Calculated properties

Formula, Space group, Case, Theory, Result
FeCoPd2(100), I4/mmm, t_film = 3.7 Å, GGA-PBEsol, mean distance to the nearest neighbour 2.428 Å; distance between the film's outermost nuclei 1.919 Å; shortest distance between two atoms 2.362 Å
CuC4N6, P42/mnm, -, r²SCAN, net moment 0.09 μB per atom
Rb4K2AsBi, P3m1, -, optB88-vdW, density of states within about 0.4 eV of the Fermi level 0.874 states/eV per atom
Mg4AuSn, R-3m, "Zn_{Mg} defect (10-fold site), 1 in every 16 substituted", HSE, density of states within about 0.4 eV of the Fermi level 0.320 states/eV per atom